Calculations on MeNH2 adsorbed on bare W(110) (coverage 0.88 per nm², intact) with RPBE yield a shortest bond from adsorbate N to surface W of 2.34 Å. Calculations on atomic N adsorbed on a free monolayer of WS2 (coverage 0.72 per nm²) with r2SCAN+rVV10 (remark: at best metastable, as a reacted form is lower in r2SCAN+rVV10) yield a shortest bond from adsorbate N to surface W of 1.96 Å.